At the TASK level, P incorporated on the O sublattice (site 4 of 4) in barytocalcite BaCaC₂O₆ (on 1 of 24 sublattice sites) shows a net spin magnetization integrated over the cell of 1.018 Bohr magnetons and a largest local spin magnetic moment μ_spin of 0.395 Bohr magnetons.

According to r²SCAN, a neutral Sc vacancy in MgScAlO4 (Imma) (28-atom cell) has a net spin magnetization integrated over the cell of 2.999 Bohr magnetons and a largest local spin magnetic moment μ_spin of 0.614 Bohr magnetons.

At the PBEsol level, a neutral K interstitial in monoclinic potassium iododichloride (KICl₂) (C2/c) (calculated in a cell of 32 atoms) shows a net spin magnetization integrated over the cell of 1 Bohr magnetons and a largest local spin magnetic moment μ_spin of 0.212 Bohr magnetons.

At the LDA level, Mo incorporated on the Sn sublattice in tetragonal distrontium stannate (Sr₂SnO₄) (P4₂/ncm) (on 1 of 4 sublattice sites) shows a net spin magnetization integrated over the cell of 2 Bohr magnetons.